Formula & System & Theory & Remark & E_B(V 2p3/2) (adsorbate-free surface E_vac = 0, calibrated to one experimental line) [eV] \\
\hline
hydroxylated α-Al₂O₃(0001) slab carrying 15.3 bridging OH groups per square nanometer of surface & V atom (in Cl2OV; bonded to O and 2 Cl, and to 3 O of the surface) of the adsorbed product of the step O-H* + VOCl3 → O-VOCl2* + HCl, coverage 0.73 per nm² & HSE06 ΔSCF on r2SCAN+rVV10 geometries & its lab check passed, but had no case like this; its calibration, in a metal, may not carry over; the product may have lower forms; less sure, as electrons probably drifted into a level that the hole pulls down; less sure for a transition metal in a compound & 521.32 \\